Compound & Symmetry & Method & Result \\
\hline
HfCl2 & Fm-3m & AM05 & N(E) within ~0.2 eV of E$_F$ 1.273 states/eV per atom; average electron speed at the Fermi level 2.067 10⁵ m/s \\
TaGeC$_2$ & #160 & PBEsol & θ$_D$ from elastic constants 438.1 K \\
Ba3Al3SiGe2H3 & R3 & PBEsol & volume 20.5 A^3/atom \\
NaLi2F3 & Immm & PBEsol & volume 9.6 A^3/atom \\